{"formula": "Ti5Se2S2", "sg": "C2/m", "xc": "LAK", "remark": "doubtful: it includes the strain energy of another functional's geometry", "formation energy referenced to the I4/m phases of Ti5Se4 and Ti5S4 [meV atom⁻¹]": -3.955}